First-principles data

## L12 TiRh$_{3}$
HSE06 results
mean density of states in a window of roughly ±0.4 eV centred on E$_{F}$: 0.538 states/eV per atom

## Nb$_{2}$Mo$_{3}$ (space group No. 166)
WC results
mean density of states in a window of roughly ±0.4 eV centred on E$_{F}$: 0.579 states/eV per atom

## Ni$_{2}$Sn (space group No. 194)
HISS results
mean density of states in a window of roughly ±0.2 eV centred on E$_{F}$: 0.371 states/eV per atom

## NaMgCuF$_{6}$ (space group No. 149), neutral missing F atom (VF), 27-atom supercell, elemental reference states
PBEsol results
E$_{f}$: 2.10 eV